N on C's site with added H near the interface of nitrided SiO2 on the polar faces of 4H-SiC (interface 1 of nitrided SiO2 on Si-face 4H-SiC (0001), 1.4 Å into the 4H-SiC) was studied in HISS (remark: one site in one model; its depth differs with its charge; not checked against measurements), where its ΔE_pass (molecular H2 reference, EF at 4H-SiC midgap, negative if exothermic) equals 0.60 eV. a complex of one oxygen vacancy and 2 hydrogen atoms near the interface of SiO2 on the polar surfaces of GaN (1.4 Å inside the a-SiO2 layer, measured from interface 2 with the N-face (000-1) of GaN) was studied in DFT-HSE06 (remark: one site in one model; includes a wider rearrangement of the stack; not checked against measurements), where its passivation reaction energy Er (products minus reactants) using H2 molecules as the reference, with the Fermi level halfway between the GaN band edges equals 0.03 eV. Within HSE06+D3(BJ), a V_S–H pair near the amorphous HfO2/1L WS2 heterointerface (1L-WS2 side of interface 1, defect-interface separation 1.5 Å) (remark: one site in one model; the passivant doesn't stay bonded at the defect; its depth differs with its charge; not checked against measurements) is found to have an energy of the passivation reaction with H2 molecules as the atom reservoir, Fermi level at the mid-gap of monolayer WS2, exothermic < 0 of -1.22 eV. an O vacancy with added 2 H near the interface of amorphous Al2O3 on β-Ga2O3(-201) (0.7 Å into the amorphous Al2O3 from interface 2) was studied in DFT-HSE06 (remark: one site in one model; a lower structure may be missing; the passivant doesn't stay bonded at the defect; its depth differs with its charge; not checked against measurements), where its passivation reaction energy (negative if exothermic) exchanging atoms with H2 molecules (Fermi level at mid-gap of β-Ga2O3) equals -2.00 eV. the nitrogen-vacancy–hydrogen complex near the interface of Si3N4-capped polar Al0.25Ga0.75N (1.4 Å deep in Al0.25Ga0.75N, measured from interface 1, its cation face (0001) adjoining Si3N4) was studied in HISS (remark: one site in one model; the passivant doesn't stay bonded at the defect; its depth differs with its charge; not checked against measurements), where its passivation reaction energy Er (products minus reactants) using H2 molecules as the reference, with the Fermi level halfway between the Al0.25Ga0.75N band edges equals -0.52 eV. Within HSE06+D3(BJ), a V_O–2H complex near the a-HfO2/monolayer MoS2 interface (at a depth of 1.1 Å in amorphous HfO2 from interface 1) (remark: one site in one model; the defect moves or rebonds away from this site; a lower structure may be missing; the passivant doesn't stay bonded at the defect; not checked against measurements) is found to have an energy of the passivation reaction with H2 molecules as the atom reservoir, Fermi level at the mid-gap of monolayer MoS2, exothermic < 0 of -2.03 eV. Within DFT-HSE06, a •N≡Ga3 dangling bond with an added H, near the interface of Si3N4 on polar-face GaN (in the GaN, 1.1 Å away from interface 2 with Si3N4, nitrogen face (000-1)) (remark: one site in one model; a lower structure may be missing; not checked against measurements) is found to have a passivation reaction energy Er (products minus reactants) using H2 molecules as the reference, with the Fermi level halfway between the GaN band edges of -2.40 eV. Within HISS, a near-interface Si vacancy bearing 2 H atoms in the Si2N2O/Si(001) stack (at a depth of 3.5 Å in the Si from interface 1) (remark: one site in one model; a broken-symmetry spin state; an unsure charge correction; not checked against measurements) is found to have a ΔE_rxn for passivation (ref. molecular H2, EF at Si midgap, neg. = exothermic) of -3.13 eV. 2 added H at a regular Ge-Ge bond near the nitridated GeO2/Ge(001) interface (at a depth of 1.1 Å in the Ge from interface 2) was studied in DFT-r2SCAN (remark: one site in one model; not checked against measurements), where its ΔE_rxn for passivation (ref. molecular H2, EF at Ge midgap, neg. = exothermic) equals 0.53 eV. Within DFT-HSE06, an N vacancy with added H near the interface of Al2O3 on GaN(0001) (6.2 Å into the GaN from interface 2, the N face, (000-1), of GaN against Al2O3) (remark: one site in one model; the passivant doesn't stay bonded at the defect; not checked against measurements) is found to have a passivation reaction energy Er (products minus reactants) using H2 molecules as the reference, with the Fermi level halfway between the GaN band edges of 0.21 eV. Within HISS, an interfacial As-vacancy–2H complex at the Al2O3/GaAs(001) interface with Ga termination (1.7 Å into the GaAs from interface 1, its upper cation-terminated (001) face against Al2O3) (remark: one site in one model; the defect moves or rebonds away from this site; includes a wider rearrangement of the stack; a lower state of another sort isn't counted; not checked against measurements) is found to have a passivation reaction energy Er (products minus reactants) using H2 molecules as the reference, with the Fermi level halfway between the GaAs band edges of -1.41 eV. N on Si's site with added H near the interface of SiO2 on Si0.75Ge0.25(001) strained to Si (8.1 Å deep in Si0.75Ge0.25, measured from interface 1) was studied in DFT-r2SCAN (remark: one site in one model; the passivant doesn't stay bonded at the defect; not checked against measurements), where its passivation reaction energy Er (products minus reactants) using H2 molecules as the reference, with the Fermi level halfway between the Si0.75Ge0.25 band edges equals -0.42 eV. Si on Ga's site with added H near the interface of pseudomorphic Al0.25Ga0.75N on GaN(0001) (in the GaN, 3.6 Å away from interface 1 with Al0.25Ga0.75N, gallium face (0001)) was studied in HISS (remark: one site in one model; the passivant doesn't stay bonded at the defect; not checked against measurements), where its passivation reaction energy Er (products minus reactants) using H2 molecules as the reference, with the Fermi level halfway between the GaN band edges equals 1.19 eV. a V_S–H pair near the amorphous SiO2/1L MoS2 heterointerface (1L-MoS2 side of interface 1, defect-interface separation 1.5 Å) was studied in HSE06+D3(BJ) (remark: one site in one model; not checked against measurements), where its energy of the passivation reaction with H2 molecules as the atom reservoir, Fermi level at the mid-gap of monolayer MoS2, exothermic < 0 equals -0.54 eV. Within DFT-r2SCAN, W on Zn's site with added H near the interface of amorphous Al2O3 on amorphous InGaZn4O7 (6.9 Å into the amorphous InGaZn4O7 from interface 1) (remark: one site in one model; not checked against measurements) is found to have an energy change on passivation, atoms exchanged with H2 molecules, Fermi level at midgap of amorphous InGaZn4O7 (negative if exothermic) of -0.50 eV. Within HISS, a Si vacancy with added H near the interface of SiO2 on Si(001) (model 3) (3.4 Å into the Si from interface 1) (remark: one site in one model; a nearby site is lower; a lower state of another sort isn't counted; includes a wider rearrangement of the stack; its rebonding leaves an atom further out short of a bond; not checked against measurements) is found to have a ΔE_rxn for passivation (ref. molecular H2, EF at Si midgap, neg. = exothermic) of -0.83 eV. Within HISS, the near-interfacial In_Si defect with H incorporated in Si3N4-on-Si(001) (at a depth of 3.9 Å in the Si from interface 1) (remark: one site in one model; not checked against measurements) is found to have a ΔE_rxn for passivation (ref. molecular H2, EF at Si midgap, neg. = exothermic) of -0.67 eV. Within HISS, a near-interface Si vacancy bearing 2 H atoms in the Si4O5N2/Si(001) stack (at a depth of 3.4 Å in the Si from interface 1) (remark: one site in one model; a nearby site is lower; a lower state of another sort isn't counted; a broken-symmetry spin state; not checked against measurements) is found to have a ΔE_rxn for passivation (ref. molecular H2, EF at Si midgap, neg. = exothermic) of -2.13 eV. Within DFT-r2SCAN, an O vacancy with added H near the interface of Al2O3 on In0.5Ga0.5As(110) (0.3 Å into the amorphous Al2O3 from interface 1, the upper (110) face of In0.5Ga0.5As against Al2O3) (remark: one site in one model; includes a wider rearrangement of the stack; the passivant doesn't stay bonded at the defect; its depth differs with its charge; not checked against measurements) is found to have a passivation reaction energy Er (products minus reactants) using H2 molecules as the reference, with the Fermi level halfway between the In0.5Ga0.5As band edges of -0.27 eV. oxygen-vacancy–hydrogen complex near the interface of an amorphous Al2O3 film on amorphous SiO2 (at a depth of 1.2 Å in amorphous Al2O3 from interface 2) was studied in HISS (remark: one site in one model; a lower structure may be missing; not checked against measurements), where its energy change on passivation, atoms exchanged with H2 molecules, Fermi level at midgap of amorphous Al2O3 (negative if exothermic) equals -0.24 eV.